DFT results

r²SCAN predicts that Sr2Pt3AgSb4 in P-4m2 has a calculated band-gap energy (incl. SOC) of 0.00 eV.
r²SCAN predicts that Y12Fe6Sb in Im-3 has a calculated band-gap energy (incl. SOC) of 0.00 eV.
r²SCAN gives ThMgSn in I4/mmm a calculated band-gap energy (incl. SOC) of 0.00 eV.
r²SCAN gives Yb5Co4Si14 in P21/c a calculated band-gap energy (incl. SOC) of 0.00 eV.
r²SCAN gives Pu$_{2}$Ni$_{4}$GaSi$_{3}$ in P$\bar{4}$m2 a calculated band-gap energy (incl. SOC) of 0.00 eV.
r²SCAN+rVV10 predicts that Ba$_{2}$AgZn$_{3}$Bi$_{4}$ in P$\bar{4}$m2 has a calculated band-gap energy (incl. SOC) of 0.00 eV.
r²SCAN predicts that Ti$_{5}$Si$_{2}$Bi in I4/mcm has a calculated band-gap energy (incl. SOC) of 0.00 eV.
r²SCAN+rVV10 gives TlNiS in P2$_{1}$/c a calculated band-gap energy (incl. SOC) of 0.00 eV.
r²SCAN predicts that Ti$_{6}$NbPt$_{5}$ in P2/m has a calculated band-gap energy (incl. SOC) of 0.00 eV.
HSE predicts that In$_{4}$GeSb$_{2}$Po in I$\bar{4}$2m has a calculated band-gap energy (incl. SOC) of 0.00 eV.
r²SCAN predicts that Ba$_{3}$Au$_{2}$In$_{7}$ in R$\bar{3}$m has a calculated band-gap energy (incl. SOC) of 0.00 eV.
HSE gives YCu2Te3 in C2/m a calculated band-gap energy (incl. SOC) of 0.00 eV.
r²SCAN predicts that ordered Sc$_{5}$Sb$_{1.5}$As$_{1.5}$ in P$\bar{6}$2m has a calculated band-gap energy (incl. SOC) of 0.00 eV.
r²SCAN predicts that Hf3ZnIn2 in P4/mmm has a calculated band-gap energy (incl. SOC) of 0.00 eV.
HSE predicts that orthorhombic NaTeBr4 in Cccm has a calculated band-gap energy (incl. SOC) of 0.00 eV.
HSE gives PtTe5 in C2/m a calculated band-gap energy (incl. SOC) of 0.00 eV.
HSE gives Cu$_{3}$Sb in P6$_{3}$/mmc a calculated band-gap energy (incl. SOC) of 0.00 eV.
r²SCAN+rVV10 gives AgInSbSe$_{4}$ in Imma a calculated band-gap energy (incl. SOC) of 0.00 eV.
HSE predicts that LiTlTeSe$_{3}$ in Cmcm has a calculated band-gap energy (incl. SOC) of 0.00 eV.
r²SCAN gives Pu2BrF4 in R-3m a calculated band-gap energy (incl. SOC) of 0.00 eV.
r²SCAN predicts that HfIr3Zn2 in Cmmm has a calculated band-gap energy (incl. SOC) of 0.00 eV.
HSE predicts that HgZnF$_{5}$ in C2/c has a calculated band-gap energy (incl. SOC) of 0.00 eV.
HSE gives Pd$_{5}$TlP in P4/mmm a calculated band-gap energy (incl. SOC) of 0.00 eV.
r²SCAN gives NiIrGa in P3m1 a calculated band-gap energy (incl. SOC) of 0.00 eV.
r²SCAN predicts that YHfSi in P4/nmm has a calculated band-gap energy (incl. SOC) of 0.00 eV.
r²SCAN gives CoSbS$_{2}$ in R$\bar{3}$m a calculated band-gap energy (incl. SOC) of 0.00 eV.
HSE predicts that Rb3K4AgCl8 in C2/m has a calculated band-gap energy (incl. SOC) of 4.77 eV.
r²SCAN+rVV10 gives La$_{2}$BiAs in P6$_{3}$/mmc a calculated band-gap energy (incl. SOC) of 0.00 eV.
r²SCAN predicts that Mg$_{2}$NbIr$_{3}$ in Cmmm has a calculated band-gap energy (incl. SOC) of 0.00 eV.
r²SCAN+rVV10 gives Na$_{2}$InPuTe$_{4}$ in P2/m a calculated band-gap energy (incl. SOC) of 0.00 eV.
r²SCAN gives Ca$_{2}$IrPt$_{3}$Si$_{4}$ in P$\bar{4}$m2 a calculated band-gap energy (incl. SOC) of 0.00 eV.
r²SCAN predicts that Zr$_{2}$Pd$_{3}$Au$_{4}$ in C2/m has a calculated band-gap energy (incl. SOC) of 0.00 eV.